According to optB88-vdW//rev-vdW-DF2, the reaction Cu(Me-amd)* → Cu* + Me-amd* on Al/Cu-terminated θ-CuAl2(101) (Me-amd: N,N'-dimethylacetamidinate) (remark: this method puts whole depositions too far uphill) has a reaction energy E_rxn, non-interacting separate adsorbates of 0.07 eV.
At the optB88-vdW//rev-vdW-DF2 level, the reaction CoCp(CO)2* → Co(cyclo[CCHCHCHCH])(CO)2* + H* on Co/Si-terminated CoSi2(110) (remark: this method puts whole depositions too far uphill) shows a reaction energy E_rxn, non-interacting separate adsorbates of -0.44 eV.
At the RPBE//rev-vdW-DF2 level, Al(CH3CH(CH2)CH3)2(CH2CHCH2)(a) → Al(CH3CH(CH2)CH3)(CH2CHCH2)(a) + CH3CH(CH2)CH3(a) on NiAl(100), Al-terminated (remark: this method puts whole depositions too far uphill) shows a reaction energy E_rxn, non-interacting separate adsorbates of -0.96 eV.
According to optB88-vdW//rev-vdW-DF2, the reaction Zr(CH3CH(CH2)CH3)Cl3* → Zr(CH3C(CH2)CH3)Cl3* + H* on Al-terminated D023-ZrAl3(110) (remark: this method puts whole depositions too far uphill) has a reaction energy E_rxn, non-interacting separate adsorbates of 0.03 eV.
At the RPBE//rev-vdW-DF2 level, the reaction N2O* → N2* + O* on Mo(110) precovered with 2.3 acac per nm² (1.75 nm² cell, acac: acetylacetonate) (remark: not checked against measurements; the layer rearranges into a higher form than its reference, and a lower one may exist; an adsorbed state may be short-lived; it may split as it lands; the layer has a lower arrangement that the search missed) shows a reaction energy E_rxn, non-interacting separate adsorbates of -2.76 eV.
At the r²SCAN+rVV10 level, the reaction Ge-Ge + HCl → Ge-Cl + H-Ge of one molecule with one Ge-Ge bond in amorphous GeSe (at one 2.5 Å bond picked as typical, with the attacked Ge bonded to 3 Se and 1 Ge, and the leaving Ge to 4 Ge at angles of 82°, 107° and 112° to the bond) (remark: this method missed its lab check on reaction energies; a learned potential made the glass) shows an energy of the product minus that of the free molecule plus the empty glass of 0.11 eV.
At the RPBE//rev-vdW-DF2 level, the reaction Ni(CH2CHCH2)* → Ni(CH2CHCH)* + H* on Ni/Si-terminated NiSi(010) (axes b < a < c) (remark: this method puts whole depositions too far uphill) shows a reaction energy E_rxn, non-interacting separate adsorbates of 0.22 eV.
At the r²SCAN+rVV10 level, the reaction GeCl4(g) + H* → GeCl3* + HCl(g) (exchange with a surface group; the two bonds swap partners) at a surface Ge atom on H/Ge(111) (1.25 nm² surface cell) (remark: not checked against measurements) shows an energy of the separated products relative to the separated reactants of -0.39 eV.
According to r²SCAN+rVV10, the etch step *GaCl + HCl(g) → *GaCl-Cl + H (on 1 Sb) (HCl splitting its H-Cl bond; once the site has reacted with 1 HCl) on GaSb(110) (clean surface) (1.58 nm² surface cell) (remark: not checked against measurements; other bonds change too; the product isn't quite the equation's) has an energy change on forming the product from the separated reactants of -0.91 eV.
At the r²SCAN+rVV10//rev-vdW-DF2 level, the reaction Al(CH3CH(CH2)CH3)(acac)* → Al(CH3CH(CH2)CH3)* + acac* on Al/Cu-terminated η2-CuAl(001) (axes b < c < a) (acac: acetylacetonate) (remark: this method puts whole depositions too far uphill) shows a reaction energy E_rxn, non-interacting separate adsorbates of 1.46 eV.
According to optB88-vdW//rev-vdW-DF2, the reaction SiH2N(CH3)2* → SiHN(CH3)2* + H* on Mo/Si-terminated tetragonal MoSi2(110) (remark: not checked against measurements) has a reaction energy E_rxn, non-interacting separate adsorbates of 0.04 eV.
According to r²SCAN+rVV10//rev-vdW-DF2, the reaction CH2CHC* → CHCHC* + H* on Si-terminated Mo5Si3(110) (remark: not checked against measurements) has a reaction energy E_rxn, non-interacting separate adsorbates of 0.14 eV.
At the RPBE//r²SCAN+rVV10 level, the etch step *TaBr + *Br → TaBr2(g) (the Ta is an adatom, and takes Br from the terrace) on Ta(110) whose terrace holds 3.3 Br atoms per nm² (1.23 nm² surface cell) (remark: not checked against measurements; its electronic state is in doubt; the open-shell product is less sure) shows a reaction energy to the separated products of 4.08 eV.
At the optB88-vdW//rev-vdW-DF2 level, the reaction N2* → 2 N* on Si-terminated tetragonal WSi2(112) precovered with 14.5 Si per nm² (surface cell area 1.24 nm²) (remark: not checked against measurements; the surface itself rearranges; the layer rearranges into a lower form than its reference; an adsorbed state may be short-lived; the search may have missed a lower arrangement of the layer) shows a reaction energy E_rxn, non-interacting separate adsorbates of -3.13 eV.
According to optB88-vdW//rev-vdW-DF2, the reaction SiH* → H* + Si* on Si-terminated Mo3Si(110) precovered with 4.4 Cl per nm² (1.35 nm² cell) (remark: not checked against measurements) has a reaction energy E_rxn, non-interacting separate adsorbates of 0.26 eV.
At the r²SCAN+rVV10//rev-vdW-DF2 level, the CH2CH* + O* → CH2C* + OH* step on the (100) surface of Ir (remark: not checked against measurements) shows a reaction energy E_rxn, non-interacting separate adsorbates of -0.30 eV.
At the optB88-vdW//rev-vdW-DF2 level, the surface dissociation step HfBr2* + * → HfBr* + Br* on Hf/N-terminated HfN(100) (remark: this method puts whole depositions too far uphill) shows a reaction energy E_rxn, non-interacting separate adsorbates of 0.81 eV.
At the rev-vdW-DF2 level, cyclo[C(CH3)(NCH3)N(CH3)Si]* ring-opening to SiN(C(CH3)(NCH3))(CH3)* over Ni(111) (remark: not checked against measurements; a bond is so stretched that an adsorbate may be little more than its pieces) shows a reaction energy E_rxn, non-interacting separate adsorbates of -0.51 eV.
According to r²SCAN+rVV10, the reaction Al-O + H2 → Al-H + H-O of one molecule with one Al-O bond in Al3O3N (amorphous) (for one typical Al–O bond of length 1.79 Å, Al bound to 2 O and 2 N, departing O bound to 3 Al, Al–O–Al angles of 119° and 139° to this bond) (remark: this method missed its lab check on reaction energies; a learned potential made the glass; other bonds change too; the search is unsure in glasses with a metal; the attacked bond doesn't fully break) has an energy of the product minus that of the free molecule plus the empty glass of 2.23 eV.
According to rev-vdW-DF2, SiH3I* → SiH2I* + H* on the Sc/Si-terminated ScSi(010) surface (lattice constants c < a < b) (remark: not checked against measurements; a pose with a barely broken bond is lower; a bond is so stretched that an adsorbate may be little more than its pieces) has a reaction energy E_rxn, non-interacting separate adsorbates of -0.60 eV.
At the HSE06-D3(BJ)//r²SCAN+rVV10 with a ωB97M-V cluster correction level, the etch step (*O)2SiF2 + HF(g) + NH3(g) → (*O)SiF3 + *OH + NH3(g) (HF breaking the Si-O back bond, with NH3 as the proton's relay; once the site has reacted with 1 HF) on (10-10) face of α-quartz SiO2 carrying 7.6 vicinal silanol groups per nm² (1.31 nm² surface cell) (remark: not checked against measurements) shows a ΔE_rxn with reactants and products at infinite separation of -0.05 eV and a reaction energy from separated reactants to adsorbed products of -0.56 eV.
According to optB88-vdW//rev-vdW-DF2, W(CH3)Cl5* dissociation into WCl5* and CH3* on W(110) (remark: this method puts whole depositions too far uphill) has a reaction energy E_rxn, non-interacting separate adsorbates of -3.11 eV.
According to ωB97M-V//r²SCAN+rVV10, the etch step COF2(g) → COF (on 1 O) + F (on 1 W) (COF2 breaking its C-F bond) on bare monoclinic WO3(001) (1.08 nm² cell) (remark: not checked against measurements) has an energy of the product relative to the separated reactants of -0.46 eV.
At the HSE06-D3(BJ)//r²SCAN+rVV10 level, the reaction O-H* + WF6 → O-WF5* + HF (first ligand exchange) on 4H-SiC(0001) terminated by OH at full coverage, one per top Si atom (0.98 nm² surface cell) (remark: not checked against measurements; on the hexagonally stacked one of this polytype's two terraces) shows an energy of the separated products relative to the separated reactants of -0.05 eV, a reaction energy from separated reactants to adsorbed products, before desorption of -0.26 eV and an E_des of the gaseous product of 0.21 eV.
According to rev-vdW-DF2//r²SCAN+rVV10, the etch step (*Si)2(*SiH)Si(OH) + OH(g) → Si-O-Si, with the radical bridging the two atoms whose bond has parted (OH• breaking the Si-Si back bond) on Si(100)-(2×1), with one H on each dimer atom (1.18 nm² cell) (remark: not checked against measurements; the product isn't quite the equation's) has a ΔE_rxn (separated reactants → product, most favourable site found) of -2.61 eV.
According to optB88-vdW//rev-vdW-DF2, Al(CH3)* → Al* + CH3* on the Al-terminated Ni2Al3(10-11) surface (remark: this method puts whole depositions too far uphill) has a reaction energy E_rxn, non-interacting separate adsorbates of -0.22 eV.
At the ωB97M-V//r²SCAN+rVV10 with a CCSD(T) cluster correction level, the reaction Br* + H* → HBr(g) (recombinative desorption) at the two atoms of one dimer (C-Br and C-H) on otherwise H-covered diamond(001)-2×1 (1.01 nm² cell) (remark: not checked against measurements; the surface rearranged as it relaxed) shows a reaction energy to the separated products of 3.22 eV.
According to r²SCAN+rVV10, the reaction O-SnBr3* + H2O → O-SnBr2(OH)* + HBr (co-reactant's ligand exchange; following O-H* + SnBr4 → O-SnBr3* + HBr; the grafted Sn is bonded to three O of the surface) on OH-terminated amorphous InGaZnO4 (6.9 OH/nm²) (1.16 nm² surface cell) (remark: not checked against measurements; one patch of a glass that a learned potential made; other bonds change too) has an energy of the separated products relative to the separated reactants of 0.81 eV, a reaction energy from separated reactants to adsorbed products, before desorption of 0.41 eV and an E_des of the gaseous product of 0.40 eV.
At the r²SCAN+rVV10 level, the reaction Si-CH3 + HBr → Si-Br + CH4 of one molecule with one Si-CH3 bond in Si22C22O33H66 model of organosilicate glass (SiCOH) with a methyl-to-silicon ratio of 1 (one site picked for a low-lying TS, d(Si–C) = 1.85 Å, attacked Si bound to 2 O + 2 C, leaving C to 3 H + 1 Si, ∠Si–C–X = 111°, 111°, 113°) (remark: this method missed its lab check on reaction energies; the glass is a bond-switching model) shows a reaction energy (relative to the gas-phase molecule and pristine glass, by-product in the gas phase, negative if exothermic) of -1.13 eV.
According to rev-vdW-DF2 on r²SCAN+rVV10 geometries, the reaction Si-N + HCl → Si-Cl + H-N of one molecule with one Si-N bond in Si2N2O (amorphous) (single typical site: bond length 1.72 Å, Si under attack with 4 N neighbors, departing N with 3 Si neighbors and angles to the bond of 118° and 128°) (remark: the same calculation in r2SCAN+rVV10 missed its lab check on reaction energies; a learned potential made the glass; other bonds change too; the molecule splits at another bond first; the attacked bond doesn't fully break) has an energy of the product minus that of the free molecule plus the empty glass of 1.33 eV.
According to PBE0-D3(BJ) on r²SCAN+rVV10 geometries, the reaction Si-H + HBr → Si-Br + H2 of one molecule with one Si-H bond in hydrogenated amorphous silicon carbon nitride (SiCN:H) with 21 at.% H (model composition Si46N32C26H28) (for a single 1.5 Å bond judged typical, the attacked silicon binding hydrogen at 1.50 Å and three carbon atoms at 1.78, 1.82 and 1.97 Å, the leaving hydrogen binding 1 Si) (remark: the same calculation in r2SCAN+rVV10 missed its lab check on reaction energies; the glass is a bond-switching model; this glass's gap and easiest reactions may be those of defects) has a reaction energy (relative to the gas-phase molecule and pristine glass, by-product in the gas phase, negative if exothermic) of -1.03 eV.
According to rev-vdW-DF2, the decomposition of CH2CHCHC* into CHCHCHC* and H* over Si/Ti-terminated TiSi2(131) in the C54 phase (lattice constants ordered a < b < c) (remark: not checked against measurements) has a reaction energy E_rxn, non-interacting separate adsorbates of -0.03 eV.